Computed values

amorphous InGaZnO4 with a low mass density of 4.75 g cm⁻³, In atom (with a share of the trapped electrons; neighbours O at 2.14, 2.17, 2.19 and 2.54 Å; nearest metal Ga at 2.62 Å; 1.91 Å from the defect) at an O vacancy (charge 0; the missing O was bonded to 2 In and 1 Ga; nearest metals Ga at 1.9 Å, In at 1.9 Å, In at 2.4 Å, Zn at 3.3 Å and Zn at 3.4 Å)
functional: DFT-r2SCAN
remark: a learned potential made the glass; the structure isn't a minimum in HSE06
number of s electrons gained within the atom's sphere on introducing the defect: 0.15